Calculated properties

When Sr2TiRuO6 (space group I4/m) (+0.8% equibiaxial strain in (001)) is calculated with PBEsol, the calculated band-gap energy is 0.00 eV.
We ran rVV10+U on Pb2HfTiO6 (space group Pmm2) and found that its calculated band-gap energy is 2.39 eV.
We ran B3LYP on HfTiZr2O8 (space group I-42m) (+1.5% equibiaxial strain in (001)) and found that its calculated band-gap energy is 5.29 eV.
When SnGe2Si2 (space group Cm) (-2% equibiaxial strain in (100)) is calculated with TPSS, the calculated band-gap energy is 0.16 eV.